compound, system, method, remark, ¹⁷O C_Q [MHz]
"InGaZnO₄ (amorphous, quench rate = 270 K/ps)", "O atom (bonded to 2 In and 2 Ga at 1.88 to 2.55 Å), quenched, defect-free, sample ID 3", HSE06 on r2SCAN geometries, such values missed their lab check; a learned potential made the glass, 3.43